Computed values

At the RPBE level, BiSb (No. 186) (remark: doubtful: it includes the strain energy of another functional's geometry) shows an energy per atom referenced to the P2/m structure of 78.33 meV per atom.
According to EAM (force field), NiCo3 (No. 221) has an energy per atom referenced to the P2/m structure of 54.96 meV per atom.
At the PET-OMat-S (machine-learned potential) level, TiNbN2 (I41/amd) shows an energy per atom referenced to the P2/m structure of 8.93 meV per atom.
According to r²SCAN, cubic perovskite ScLaO3 (remark: doubtful: it includes the strain energy of another functional's geometry) has an energy per atom referenced to the P2/m structure of -21.00 meV per atom.